Calculated properties

compound & case & functional & remark & ¹⁷O quadrupole coupling C_Q (eQV_zz/h) [MHz] \\
\hline
a-InGaZnO₄ & O atom (bonded to 1 In and 2 Ga; 3.60 Å from the defect) at an O vacancy holding one H (charge +1; as H on metal; the missing O was bonded to 3 In and 1 Ga; nearest metals Ga at 1.9 Å, In at 2.2 Å, In at 2.4 Å, In at 2.6 Å and Ga at 3.6 Å) & LAK on r2SCAN geometries & such values missed their lab check; a learned potential made the glass & 5.04 \\